Computed values

According to TASK, C on Si's site with added H near the interface of nitrided SiO2 on the polar faces of 4H-SiC (interface 1 of nitrided SiO₂ on Si-face 4H-SiC (0001), 5.8 Å into the 4H-SiC) (remark: one site in one model; the same calculation in HSE06 missed its lab check) has a thermodynamic transition level ε(+1/0) relative to the 4H-SiC valence band maximum of 1.21 eV and a thermodynamic transition level ε(0/-1) relative to the 4H-SiC valence band maximum of 2.39 eV.